HSE06 + spin-orbit coupling run on hexagonal MoNiP2 (space group P63/mmc, hexagonal), electron carriers finished: Seebeck coefficient at 600 K (doping 1e+20 per cm³) = -2 μV/K, Seebeck coefficient at 600 K (doping 1e+21 per cm³) = -6 μV/K
HSE06 + spin-orbit coupling run on MgHg4S5 (space group I-4m2), holes finished: Seebeck coefficient at 600 K (doping 1e+18 per cm³) = 648 μV/K, Seebeck coefficient at 600 K (doping 1e+19 per cm³) = 450 μV/K, Seebeck coefficient at 600 K (doping 1e+20 per cm³) = 256 μV/K, Seebeck coefficient at 600 K (doping 1e+21 per cm³) = 94 μV/K
HSE06 + spin-orbit coupling run on kermesite (antimony oxysulfide) (space group P-1, triclinic), electron carriers finished: Seebeck coefficient at 600 K (doping 1e+21 per cm³) = -29 μV/K
HSE06 + spin-orbit coupling run on triclinic K2ZnCr4O14·2H2O (space group P-1, triclinic), p-type transport (remark: The holes are so heavy that they may hop rather than move in bands, which the calculation assumes) finished: Seebeck coefficient at 600 K (doping 1e+18 per cm³) = 796 μV/K, Seebeck coefficient at 600 K (doping 1e+19 per cm³) = 598 μV/K, Seebeck coefficient at 600 K (doping 1e+20 per cm³) = 400 μV/K, Seebeck coefficient at 600 K (doping 1e+21 per cm³) = 205 μV/K
HSE06 + spin-orbit coupling run on orthorhombic MnAlSi (space group Pnma, orthorhombic), electron carriers finished: Seebeck coefficient at 600 K (doping 1e+18 per cm³) = -683 μV/K, Seebeck coefficient at 600 K (doping 1e+19 per cm³) = -486 μV/K, Seebeck coefficient at 600 K (doping 1e+20 per cm³) = -296 μV/K, Seebeck coefficient at 600 K (doping 1e+21 per cm³) = -150 μV/K
HSE06 + spin-orbit coupling run on orthorhombic Y3Pd2Si3 (space group Cmcm, orthorhombic), p-type transport finished: Seebeck coefficient at 600 K (doping 1e+21 per cm³) = 7 μV/K
HSE06 + spin-orbit coupling run on tetragonal CuCd2GaSe4 (space group I-42m, tetragonal), p-type transport finished: Seebeck coefficient at 600 K (doping 1e+18 per cm³) = 636 μV/K, Seebeck coefficient at 600 K (doping 1e+19 per cm³) = 438 μV/K, Seebeck coefficient at 600 K (doping 1e+20 per cm³) = 249 μV/K, Seebeck coefficient at 600 K (doping 1e+21 per cm³) = 108 μV/K
r2SCAN + spin-orbit coupling run on Ir4Si5 (space group P21/m), electrons (remark: The undoped crystal's own electrons and holes change the coefficient by 10 μV/K or more up to 10²¹ per cm³ at 300 K, up to 10²¹ at 600 K and up to 10²¹ at 900 K, and the second set's often at heavier doping and lower temperature too. Those values hang on the overlap, and on giving electrons and holes the same relaxation time. HSE06 gives these bands no gap) finished: Seebeck coefficient at 600 K (doping 1e+18 per cm³) = -2 μV/K, Seebeck coefficient at 600 K (doping 1e+19 per cm³) = -2 μV/K, Seebeck coefficient at 600 K (doping 1e+20 per cm³) = -2 μV/K
r2SCAN + spin-orbit coupling run on Bi2Ge3S6 (space group R3m), electrons (remark: The undoped crystal's own electrons and holes change the coefficient by 10 μV/K or more up to 10²¹ per cm³ at 300 K, up to 10²¹ at 600 K and up to 10²¹ at 900 K, and the second set's often at heavier doping and lower temperature too. Those values, of which some even have their sign reversed, hang on the overlap, and on giving electrons and holes the same relaxation time. r2SCAN can close a real gap. HSE06 gives these bands no gap) finished: Seebeck coefficient at 600 K (doping 1e+21 per cm³) = -4 μV/K
HSE06 + spin-orbit coupling run on Ge3As2Se6 (space group R-3m), holes finished: Seebeck coefficient at 600 K (doping 1e+21 per cm³) = 90 μV/K
r2SCAN + spin-orbit coupling run on monoclinic C8H10CdK2N2 (space group C2/c, monoclinic), electron carriers finished: Seebeck coefficient at 600 K (doping 1e+21 per cm³) = -150 μV/K
HSE06 + spin-orbit coupling run on rhombohedral tin disulfide (space group R-3m, rhombohedral), p-type transport finished: Seebeck coefficient at 600 K (doping 1e+18 per cm³) = 797 μV/K, Seebeck coefficient at 600 K (doping 1e+19 per cm³) = 599 μV/K, Seebeck coefficient at 600 K (doping 1e+20 per cm³) = 401 μV/K, Seebeck coefficient at 600 K (doping 1e+21 per cm³) = 207 μV/K
r2SCAN + spin-orbit coupling run on monoclinic ordered Bi2Te1.5Se1.5 (space group Cm, monoclinic), p-type transport (remark: The undoped crystal's own electrons and holes change the coefficient by 10 μV/K or more up to 10¹⁸ per cm³ at 300 K, up to 10¹⁹ at 600 K and up to 10²⁰ at 900 K, and the second set's often at heavier doping and lower temperature too. Those values, of which some even have their sign reversed, hang on the gap, and on giving electrons and holes the same relaxation time. r2SCAN usually makes a gap too narrow. HSE06 gives these bands a gap of 0.21 eV) finished: Seebeck coefficient at 600 K (doping 1e+18 per cm³) = 12 μV/K, Seebeck coefficient at 600 K (doping 1e+21 per cm³) = 67 μV/K
HSE06 + spin-orbit coupling run on monoclinic BiIn3S6 (space group P21/m, monoclinic), electron carriers finished: Seebeck coefficient at 600 K (doping 1e+21 per cm³) = -48 μV/K
HSE06 + spin-orbit coupling run on tetragonal Pd2OF2 (space group I41/amd, tetragonal), p-type transport (remark: The holes are so heavy that they may hop rather than move in bands, which the calculation assumes) finished: Seebeck coefficient at 600 K (doping 1e+18 per cm³) = 859 μV/K, Seebeck coefficient at 600 K (doping 1e+19 per cm³) = 661 μV/K, Seebeck coefficient at 600 K (doping 1e+20 per cm³) = 463 μV/K, Seebeck coefficient at 600 K (doping 1e+21 per cm³) = 266 μV/K
r2SCAN + spin-orbit coupling run on orthorhombic Ba2SnS3F2 (space group Pnma, orthorhombic), electron carriers finished: Seebeck coefficient at 600 K (doping 1e+18 per cm³) = -612 μV/K, Seebeck coefficient at 600 K (doping 1e+19 per cm³) = -414 μV/K, Seebeck coefficient at 600 K (doping 1e+20 per cm³) = -222 μV/K, Seebeck coefficient at 600 K (doping 1e+21 per cm³) = -55 μV/K
HSE06 + spin-orbit coupling run on Al2GeO5 (space group Cmcm), holes finished: Seebeck coefficient at 600 K (doping 1e+18 per cm³) = 841 μV/K, Seebeck coefficient at 600 K (doping 1e+19 per cm³) = 643 μV/K, Seebeck coefficient at 600 K (doping 1e+20 per cm³) = 446 μV/K, Seebeck coefficient at 600 K (doping 1e+21 per cm³) = 253 μV/K
HSE06 + spin-orbit coupling run on orthorhombic Cu2HgGeSe2S2 (space group Fmm2, orthorhombic), p-type transport finished: Seebeck coefficient at 600 K (doping 1e+18 per cm³) = 653 μV/K, Seebeck coefficient at 600 K (doping 1e+19 per cm³) = 456 μV/K, Seebeck coefficient at 600 K (doping 1e+20 per cm³) = 269 μV/K, Seebeck coefficient at 600 K (doping 1e+21 per cm³) = 117 μV/K
HSE06 + spin-orbit coupling run on hexagonal Ba3ScTe5 (space group P63/mcm, hexagonal), electron carriers finished: Seebeck coefficient at 600 K (doping 1e+19 per cm³) = 2 μV/K, Seebeck coefficient at 600 K (doping 1e+20 per cm³) = 2 μV/K, Seebeck coefficient at 600 K (doping 1e+21 per cm³) = 8 μV/K
r2SCAN + spin-orbit coupling run on 14H-silicon carbide, p-type transport finished: Seebeck coefficient at 600 K (doping 1e+18 per cm³) = 695 μV/K, Seebeck coefficient at 600 K (doping 1e+19 per cm³) = 497 μV/K, Seebeck coefficient at 600 K (doping 1e+20 per cm³) = 301 μV/K, Seebeck coefficient at 600 K (doping 1e+21 per cm³) = 130 μV/K
HSE06 + spin-orbit coupling run on orthorhombic SrP8N14 (space group Cmcm, orthorhombic), electron carriers finished: Seebeck coefficient at 600 K (doping 1e+18 per cm³) = -586 μV/K, Seebeck coefficient at 600 K (doping 1e+19 per cm³) = -388 μV/K, Seebeck coefficient at 600 K (doping 1e+20 per cm³) = -198 μV/K, Seebeck coefficient at 600 K (doping 1e+21 per cm³) = -62 μV/K
HSE06 + spin-orbit coupling run on tetragonal Cd2SnSiAs4 (space group I-42m, tetragonal), electron carriers finished: Seebeck coefficient at 600 K (doping 1e+18 per cm³) = -137 μV/K, Seebeck coefficient at 600 K (doping 1e+19 per cm³) = -159 μV/K, Seebeck coefficient at 600 K (doping 1e+20 per cm³) = -92 μV/K
r2SCAN + spin-orbit coupling run on monoclinic AgAuTeSe3 (space group P21/m, monoclinic), electron carriers (remark: The undoped crystal's own electrons and holes change the coefficient by 10 μV/K or more up to 10¹⁹ per cm³ at 300 K, up to 10²⁰ at 600 K and up to 10²⁰ at 900 K, and the second set's often at heavier doping and lower temperature too. Those values, of which some even have their sign reversed, hang on the overlap, and on giving electrons and holes the same relaxation time. r2SCAN can close a real gap. HSE06 gives these bands a gap of 0.28 eV) finished: Seebeck coefficient at 600 K (doping 1e+18 per cm³) = 7 μV/K, Seebeck coefficient at 600 K (doping 1e+19 per cm³) = -16 μV/K
HSE06 + spin-orbit coupling run on monoclinic NiHf2S4 (space group Cm, monoclinic), p-type transport finished: Seebeck coefficient at 600 K (doping 1e+18 per cm³) = 600 μV/K, Seebeck coefficient at 600 K (doping 1e+19 per cm³) = 404 μV/K, Seebeck coefficient at 600 K (doping 1e+20 per cm³) = 223 μV/K, Seebeck coefficient at 600 K (doping 1e+21 per cm³) = 97 μV/K